{"formula": "IrPt3Sn8", "sg": "Pm-3m", "xc": "MACE-MPA-0 (machine-learned potential)", "S-wave velocity of the polycrystalline material [km/s]": 1.613, "elastic Debye temperature θ_D [K]": 190.1}
{"formula": "La2AsTe", "sg": "P4/mmm", "xc": "DFT (LDA)", "N(E) within ~0.2 eV of E_F [states/eV per atom]": 0.395, "Fermi velocity averaged over the Fermi surface [10⁵ m/s]": 6.710}